According to HSE06 hybrid DFT, a-La25.3Al8.6Si5.1O61 (remark: a learned potential made the glass) has a calculated electronic gap counting tail states of 5.18 eV.

At the r2SCAN meta-GGA level, amorphous Si64Ta36 oxide (remark: a learned potential made the glass) shows a calculated electronic gap counting tail states of 4.11 eV.

According to HSE06 hybrid DFT, a-Si21.1Al8.4Ti3.5La2.1O64.9 (remark: a learned potential made the glass) has a calculated electronic gap counting tail states of 4.57 eV.

At the r2SCAN meta-GGA level, a-Si–Ta–O–N (19.2 at.% Si, 15.7 at.% Ta, 39.7 at.% O and 25.4 at.% N) (remark: a learned potential made the glass) shows a calculated electronic gap counting tail states of 2.27 eV.

At the HSE06 hybrid DFT level, a-Si13.2Sc10.3Al9.5Ti3.7O63.4 (remark: a learned potential made the glass) shows a calculated electronic gap counting tail states of 4.73 eV.

According to HSE06 hybrid DFT, a-Mg21.4Si11.7Al8.8O58.1 (remark: a learned potential made the glass) has a calculated electronic gap counting tail states of 5.17 eV.

According to HSE06 hybrid DFT, a-Si–Ta–O–N (24.1 at.% Si, 9.4 at.% Ta, 56.6 at.% O and 10 at.% N) (remark: a learned potential made the glass) has a calculated electronic gap counting tail states of 4.12 eV.

At the HSE06 hybrid DFT level, a-Mg–Si–O–N (26 at.% Mg, 19.6 at.% Si, 32.6 at.% O and 21.7 at.% N) (remark: a learned potential made the glass) shows a calculated electronic gap counting tail states of 3.89 eV.

According to HSE06 hybrid DFT, amorphous Si39Sr36Al15Sc10 oxide (remark: a learned potential made the glass) has a calculated electronic gap counting tail states of 5.26 eV.

At the HSE06 hybrid DFT level, amorphous Mg63Si37 oxynitride with 8% N (remark: a learned potential made the glass) shows a calculated electronic gap counting tail states of 4.48 eV.

At the HSE06 hybrid DFT level, amorphous Sr57Si43 oxide (remark: a learned potential made the glass) shows a calculated electronic gap counting tail states of 5.09 eV.

At the HSE06 hybrid DFT level, amorphous Si55Al45 oxide (remark: a learned potential made the glass) shows a calculated electronic gap counting tail states of 5.80 eV.

At the HSE06 hybrid DFT level, a-Al0.5La0.23Si0.16Sc0.11O1.58 (remark: a learned potential made the glass) shows a calculated electronic gap counting tail states of 5.57 eV.

At the HSE06 hybrid DFT level, a-La–Si–O–N (20.4 at.% La, 19.6 at.% Si, 40.2 at.% O and 19.8 at.% N) (remark: a learned potential made the glass) shows a calculated electronic gap counting tail states of 3.95 eV.

According to HSE06 hybrid DFT, amorphous Al36Si35Sc29 oxynitride with 21% N (remark: a learned potential made the glass) has a calculated electronic gap counting tail states of 4.31 eV.

According to HSE06 hybrid DFT, amorphous Si74La26 oxide (remark: a learned potential made the glass) has a calculated electronic gap counting tail states of 5.84 eV.

According to HSE06 hybrid DFT, a-Si–O–N (36.6 at.% Si, 43.7 at.% O and 19.7 at.% N) (remark: a learned potential made the glass) has a calculated electronic gap counting tail states of 5.05 eV.

According to HSE06 hybrid DFT, amorphous Si58Y42 oxynitride with 34% N (remark: a learned potential made the glass) has a calculated electronic gap counting tail states of 4.18 eV.

At the HSE06 hybrid DFT level, a-Si18.9Ta7.6Al6.6O66.8 (remark: a learned potential made the glass) shows a calculated electronic gap counting tail states of 4.95 eV.

At the HSE06 hybrid DFT level, a-Al21.8Si15.2O63 (remark: a learned potential made the glass) shows a calculated electronic gap counting tail states of 5.58 eV.

According to HSE06 hybrid DFT, a-Si–Mg–O–N (24.7 at.% Si, 14.5 at.% Mg, 54.7 at.% O and 6.1 at.% N) (remark: a learned potential made the glass) has a calculated electronic gap counting tail states of 4.91 eV.

At the r2SCAN meta-GGA level, a-Si–Sr–O–N (31.7 at.% Si, 6 at.% Sr, 47.9 at.% O and 14.3 at.% N) (remark: a learned potential made the glass) shows a calculated electronic gap counting tail states of 3.71 eV.

According to HSE06 hybrid DFT, a-Si–Sr–Ta–O–N (15.3 at.% Si, 15.3 at.% Sr, 8.7 at.% Ta, 46.7 at.% O and 14 at.% N) (remark: a learned potential made the glass) has a calculated electronic gap counting tail states of 3.91 eV.

At the r2SCAN meta-GGA level, a-Si–La–Y–O–N (23 at.% Si, 11.1 at.% La, 5.6 at.% Y, 38.6 at.% O and 21.7 at.% N) (remark: a learned potential made the glass) shows a calculated electronic gap counting tail states of 3.08 eV.